## trigonal CoAuIn3 [P3m1], 3 GPa
DFT (r2SCAN) results
change in volume: -2.689 %

## monoclinic BaSr5S2Se4 [Cm]
DFT (LDA) results
remark: doubtful: it includes the strain energy of another functional's geometry
energy of mixing from Ba3SSe2 and Sr3SSe2 in the P-3m1 structure: 8.294 meV/atom

## monoclinic Ag2Al2TeSe3 [C2]
DFT-PBEsol results
computed band gap: 1.01 eV

## trigonal Rh2In2Sn [P-3m1]
hybrid DFT (HSE06) results
remark: without LO-TO splitting
highest zone-center phonon: 197 cm⁻¹

## tetragonal CaCo2P2 [I4/mmm]
DFT (LDA) results
computed band gap: 0.00 eV

## tetragonal V2Sn [I4/mmm], 3 GPa
r²SCAN-L results
density of states within about 0.2 eV of the Fermi level: 0.673 states/eV per atom
mean Fermi velocity: 3.181 10⁵ m/s

## cubic silver hexafluorophosphate (AgPF6) [Fm-3m]
optB88-vdW results
formation energy: -2.15 eV per atom

## monoclinic ScCuAl2 [C2/m]
r²SCAN+SOC results
density of states within about 0.4 eV of the Fermi level: 0.481 states/eV per atom